Computed values

r2SCAN on r2SCAN+rVV10 geometries run on bare RuAl(110), intact adsorbed BH3, coverage 1.00 per nm² (remark: partly dissociated, with a bond stretched by over 18%) finished: post-adsorption work function φ = 4.80 eV
r2SCAN on r2SCAN+rVV10 geometries run on clean Mo(110), adsorbed product of the step SiH4 → SiH3* + H*, coverage 0.89 per nm² (remark: the product may have lower forms) finished: post-adsorption work function φ = 4.50 eV
r2SCAN on r2SCAN+rVV10 geometries run on Ru(0001) with one hcp-bound O atom per four top-layer Ru atoms (2×2 periodicity), adsorbed atomic F, coverage 0.99 per nm² finished: post-adsorption work function φ = 5.61 eV
r2SCAN on r2SCAN+rVV10 geometries run on bare Pnma-NiSi(010) (shortest cell edge along b), reacted acetic acid (split into C2H3O (on Ni and Si) and OH (on Si)), coverage 0.89 per nm² (remark: the thin slab distorts; the surface is metastable, as it has a lower form; other products may be lower) finished: post-adsorption work function φ = 4.75 eV
r2SCAN on r2SCAN+rVV10 geometries run on bare Ir(111), reacted Br2 (split into 2 × Br (on Ir)), coverage 0.98 per nm² (remark: other products may be lower) finished: post-adsorption work function φ = 4.96 eV
r2SCAN on r2SCAN+rVV10 geometries run on clean Rh(111), intact adsorbed C2H2, coverage 1.01 per nm² finished: post-adsorption work function φ = 4.81 eV
r2SCAN on r2SCAN+rVV10 geometries run on clean (110)-oriented NiAl surface, intact adsorbed AlEt3, coverage 1.08 per nm² finished: post-adsorption work function φ = 4.52 eV
r2SCAN on r2SCAN+rVV10 geometries run on (111) face of TiN with a full O adlayer, one-third H-capped, occupying the positions of the missing next N layer, adsorbed atomic H, coverage 1.08 per nm² (remark: an idealized termination; at best metastable, as a reacted form is lower) finished: post-adsorption work function φ = 2.96 eV